DFT results

[r2SCAN ΔSCF on r2SCAN+rVV10 geometries] clean Ge(100)-p(2×2) surface with asymmetric dimers, surface Ge atom (bonded to 3 Ge, and to Si of the adsorbate; 0.5 Å below the adsorbate-free surface's top heavy atom) beside reacted Si2Cl6 (split into Cl5Si2 (on Ge) and Cl (on Ge)), surface concentration Γ = 0.78 nm⁻² (remark: its lab check passed, but had no case like this; a 3p hole stands in for the 3d one; other products may be lower): binding energy E_b of the germanium 3d5/2 level with respect to the vacuum level of the surface without adsorbates (calibrated to one measured line) = 33.95 eV, ΔBE(Ge 3d5/2) vs. the substrate peak = 0.15 eV, Ge 3d5/2 BE shift from the substrate line (initial-state part only) = 0.07 eV, final-state component of the Ge 3d5/2 CLS (referenced to the substrate line) = 0.08 eV
[transition-state theory on RPBE with r2SCAN+rVV10's prefactor] one Ta adatom at the triangular-microfaceted B step of the Mg(0001) surface (remark: the same calculation in r2SCAN+rVV10 missed its lab check on barriers; only a scale, as the barrier is under 3 kT): hop frequency per pathway on the terrace at 25 °C = 8e+10 s⁻¹, hop frequency per pathway on the terrace at 100 °C = 1.4e+11 s⁻¹, hop frequency per pathway on the terrace at 250 °C = 2.7e+11 s⁻¹, hop frequency per pathway on the terrace at 400 °C = 3.8e+11 s⁻¹
[DD-r2SCAN] Si, Sn–Se defect pair (Sn_Si–Se_Si), total spin moment of 0 μB in the +2 charge state and 1 μB in the +1 charge state (remark: such values missed their lab check): E_em^vert (e⁻ capture, initial q = +2) = 0.58 eV, vertical defect-to-conduction-band transition energy, initial charge +1 = 0.66 eV, vertical emission energy for radiative hole capture at charge state +1 = 0.49 eV, Franck-Condon photoionization energy for hole release from charge +2 = 0.57 eV
[r2SCAN on r2SCAN+rVV10 geometries] GaAs(110) with one OH adsorbed at each top-layer Ga site and one H at each top-layer As site, C atom (in C2H6Al; bonded to 3 H and Al; one of 2 alike) of the adsorbed product of the step O-H* + AlMe3 → O-AlMe2* + CH4, surface concentration Γ = 0.74 nm⁻² (remark: the surface is metastable, as it has a lower form; the product may have lower forms): ground-state Bader charge of C = -0.66 e, final-state partial charge on C from Bader analysis, including the charge of the core hole = -1.34 e, Bader electron gain ΔN of the adsorbate in response to core ionization (overestimates the transferred charge) = 0.10, spread of the C 1s initial-state shifts across like atoms (highest minus lowest) = 0.14 eV
[r2SCAN] theta-Al2O3, Ca hopping between interstitial positions, path: the lowest for long-range travel along one line, charge +2 (remark: not checked against measurements): lowest principal value of the migration dipole tensor, P_saddle − ⟨P_ground⟩ with the ground state averaged over its orientations (positive when it dilates the lattice) = -12.5 eV, middle principal value of the elastic dipole difference between the transition state and the orientational average of the ground state, positive for expansion = 1.1 eV, maximum eigenvalue of the elastic dipole difference P_saddle − ⟨P_gs⟩, with ⟨ ⟩ the average over orientations (positive = expansive) = 19.8 eV
[r2SCAN] amorphous In-Ga-Zn oxide (In:Ga:Zn = 3:1:1), O atom (bonded to 2 In and 2 Ga; 3.09 Å from the defect) at an O vacancy holding one H (charge +1; as H on metal; the missing O was bonded to 3 In; nearest metals In at 2.0 Å, In at 2.1 Å, In at 2.3 Å, Zn at 2.8 Å and Ga at 3.3 Å) (remark: such values missed their lab check; a learned potential made the glass; includes a lasting rearrangement of the glass): ¹⁷O quadrupolar coupling constant C_Q = -1.82 MHz, electric field gradient asymmetry parameter = 0.80
[LAK on r2SCAN geometries] amorphous In-Ga-Zn oxide (In:Ga:Zn = 3:2:1), O atom (bonded to 3 In; 2.89 Å from the defect) at an O vacancy with two H 2.1 and 4.1 Å away (charge +2; as one H on metal and a hydroxyl; the missing O was bonded to 1 In and 2 Ga; the metals nearest to the vacant site are Ga at 2.4 Å, In at 2.5 Å, Ga at 2.6 Å, In at 3.2 Å and In at 3.3 Å) (remark: such values missed their lab check; a learned potential made the glass): ¹⁷O quadrupolar coupling constant C_Q = 4.24 MHz
[harmonic transition-state theory on rev-vdW-DF2] N2H4* + Cl* → NH2NH* + HCl* on Mo(110) (5.3 Cl/nm² precoverage), periodic surface cell of 1.12 square nanometres (remark: this method missed its lab check on clean surfaces' barriers; the layer rearranges into a higher form than its reference, and a lower one may exist): log10 of the forward rate constant in site⁻¹ s⁻¹ at 200 °C and unit coverages = 0.0, log10 of the forward rate constant in site⁻¹ s⁻¹ at 300 °C and unit coverages = 2.5, log10 of the forward rate constant in site⁻¹ s⁻¹ at 400 °C and unit coverages = 4.2